* tetragonal MnFePdNi (P4mm), +3.38% [100]/[001] shear strain: DFT-LDA D(E) averaged from about 0.2 eV below to about 0.2 eV above EF 0.822 states/eV per atom, average Fermi velocity 3.137 10⁵ m/s, spin polarization around the Fermi energy -46.27 %, maximum spin magnetic moment on a single atom 3.444 μ_B
* monoclinic NbTiMo2Si8 (Pm): GGA-PBEsol atomic volume 13.9 Å3/atom